We ran HSE06 on r2SCAN geometries on a Ga atom (bonded to 4 O; 3.84 Å from the defect) at interstitial H (charge -1; as a hydroxyl; nearest metals Zn at 2.5 Å, In at 2.7 Å, Ga at 2.9 Å, In at 3.0 Å and In at 3.0 Å) in amorphous InGaZnO4 (cooled at 270 K/ps) (remark: such values missed their lab check; a learned potential made the glass; it may ionize in a larger cell; metals trap two of the electrons, and in HSE06 such forms are almost never as stable as charge +1) and found that its quadrupole coupling C_Q of ⁷¹Ga is 15.5 MHz.